Simulation summary

| crystal | space group | case | experiment | method | remark | result |
|---|---|---|---|---|---|---|
| orthorhombic BaN8OSi6 | Imm2 | -3.6% biaxial (001) strain at constant perpendicular cell length | - | PBEsol | - | computed minimum vertical band gap 4.397 eV |
| rhombohedral Al7As3P2Sb2 | R3m | - | - | PBEsol | doubtful: the gap is so narrow that the bands may be inverted | hole effective mass (harmonic mean over directions) 0.294 mₑ |
| orthorhombic In3Pd3Pt3Sc2Zr | Imm2 | +1% biaxial strain parallel to (100) | - | r2SCAN | - | softest optical mode frequency at q = 0 (negative if unstable) 31.29 cm⁻¹ |
| rhombohedral Al4C3 | R-3m | +2.4% uniaxial strain along [11-20] | unstrained Al4C3 (R-3m): band gap = 3.0 eV (approximate value) | HSE06 | - | computed Eg 1.84 eV |
| tetragonal AsIn2N | P-4m2 | -2.4% biaxial strain parallel to (001) | - | LDA | - | DOS within ~0.2 eV of EF 0.235 states/eV per atom; average Fermi velocity 3.238 10⁵ m/s; E(ε) − E(0) 8.051 meV atom⁻¹; ⟨σ∥⟩ (tension positive) -2.444 GPa |
| orthorhombic AuCsHgTe2 | Cmme | - | - | HSE06 | - | average volume per atom 39.0 A^3/atom |
| monoclinic Ba2Ga4Se7Te | Pm | - | - | PBEsol | - | average volume per atom 28.8 A^3/atom |
| rhombohedral CaSe2Zn | R-3m | - | - | WC | - | average volume per atom 22.0 A^3/atom |
| Tl2CaF4 | I4/mmm | - | - | PBEsol | - | average volume per atom 19.0 A^3/atom |
| LaHfIr2 | P4/mmm | - | - | r2SCAN | - | E_f -0.82 eV per atom |
| tetragonal LaPtSn3 | I4mm | - | - | PBEsol | - | softest optical mode frequency at q = 0 (negative if unstable) 49.69 cm⁻¹ |
| monoclinic Co3NiPd2Pt2 | C2/m | - | - | PBEsol | - | Poisson's ratio (Voigt–Reuss–Hill average) 0.300; polycrystalline longitudinal sound velocity 5.248 km s⁻¹; polycrystalline shear wave velocity 2.806 km s⁻¹; Debye temperature from elastic constants 398.9 K |